{"formula": "YTlSeTe", "sg": "P6̄m2, No. 187", "case": "(112̄0)-oriented surface, 6.3-Å-thick slab", "xc": "HSE06 hybrid DFT", "EA [eV]": 2.69}